Simulation summary

GaCl⁺ + I + 2e⁻ channel in electron ionization of gaseous GaClI by ωB97M-V//ωB97X-D3(BJ) (remark: not checked against measurements) => thermochemical threshold Eth(0 K) 10.68 eV
indium gallium oxide (amorphous, 1 In per 5 Ga), O atom (neighbours Ga at 1.78 Å (which has 3 O), In at 2.09 Å (6 O), In at 2.19 Å (6 O); 3.19 Å from the defect) at an O vacancy holding one H (charge 0; as H on metal; the missing O was bonded to 1 In and 2 Ga; nearest metals In at 1.9 Å, Ga at 2.0 Å, Ga at 2.3 Å, Ga at 3.2 Å and Ga at 3.6 Å) by LAK on r2SCAN geometries (remark: not checked against measurements; a learned potential made the glass; this form is never the stable one in HSE06) => ¹⁷O isotropic hyperfine coupling constant -16.3 MHz, smallest-magnitude principal value of the ¹⁷O hyperfine tensor -7.1 MHz, principal value of A(¹⁷O) with the second-largest magnitude -7.6 MHz, ¹⁷O hyperfine tensor eigenvalue of greatest magnitude -34.0 MHz